{"formula": "ZrNb₂V₃Ir₂", "sg": "C2", "xc": "LDA", "remark": "doubtful: it includes the strain energy of another functional's geometry", "energy of mixing from ZrNb5Ir2 and ZrV5Ir2 in the P-4m2 structure [meV/atom]": 13.47}